Calculations on an O atom (bonded to 2 In and 1 Ga; to 2 In and 2 Ga without the defect; 3.48 Å from the defect) at interstitial H (charge +1; as a hydroxyl; nearest metals In at 2.7 Å, In at 2.7 Å, In at 2.8 Å, In at 3.2 Å and Ga at 3.4 Å) in amorphous In-Ga-Zn-O (In:Ga:Zn = 2:1:1) with LAK on r2SCAN geometries (remark: such values missed their lab check; a learned potential made the glass; the sign means little, as η is near 1) yield a ¹⁷O NMR quadrupolar coupling parameter C_Q of -3.82 MHz.
Calculations on butylsilane adsorbed on amorphous Si$_{3}$N$_{4}$ with 4.3 NH$_{2}$ and 4.3 NH per 100 Å² of surface (supercell area of 1.16 nm²) with r2SCAN+rVV10 (remark: one patch of a glass that a learned potential made; the slab has a lower form) yield a shortest distance from the molecule's Si to the surface's N of 3.16 angstrom and an adsorbate net charge from Bader analysis of -0.03 e.
Calculations on H$_{3}$PO$_{4}$-mediated Si–O bond scission in the SiO$_{2}$ model cluster Si(OH)$_{3}$-OSi(OH)$_{3}$ in water (microsolvated by 3 extra waters, 1 mol/L etchant, associative route) with PBE0-D3(BJ)/SMD//B3LYP-D4 (remark: this method missed its lab check; the change with temperature is unreliable) yield a log10 of the Eyring rate constant per bond (s⁻¹) at 80 °C and 1 M etchant of 0.4 and a log10 of the Eyring rate constant per bond (s⁻¹) at 160 °C and 1 M etchant of 0.6.
With LAK ΔSCF on r2SCAN geometries, we obtain for an O atom (bonded to 2 Hf at 2.00 to 2.03 Å and 1 Ti at 2.15 Å; 2.9 Å from the defect's centre; 2.1 Å into the monoclinic HfO2(001) from the electrode's outer plane) at interstitial N (0.4 Å outside the electrode's outer plane) in a stack of monoclinic HfO$_{2}$(001) slab confined between the (001) faces of two Ti$_{3}$AlC electrodes (remark: atoms' shifts narrowly missed their lab check; one small model of the interface; the stack's own moments are left out; the shift's zero is unsure by a few tenths of an eV) an O 1s BE shift (zero at the mean line of defect-free monoclinic HfO$_{2}$(001), 3–5.5 Å from the metal) of -0.89 eV.